Compound & Case & Functional & Result \\
\hline
free pair of neutral magnesium and iodine atoms & lowest electronic state found, spin-unrestricted & scalar-relativistic r2SCAN & ⟨S²⟩ at 1.1 Å 0.75; ⟨S²⟩ at 1.2 Å 0.75; ⟨S²⟩ at 1.3 Å 0.75; ⟨S²⟩ at 1.4 Å 0.75; ⟨S²⟩ at 1.5 Å 0.75; ⟨S²⟩ at 1.6 Å 0.75 \\
free pair of neutral beryllium and tin atoms & lowest electronic state found, spin-unrestricted & scalar-relativistic r2SCAN & ⟨S²⟩ at 1.5 Å 2.04; ⟨S²⟩ at 1.6 Å 2.04; ⟨S²⟩ at 1.8 Å 2.06; ⟨S²⟩ at 2 Å 2.08; ⟨S²⟩ at 2.2 Å 2.12 \\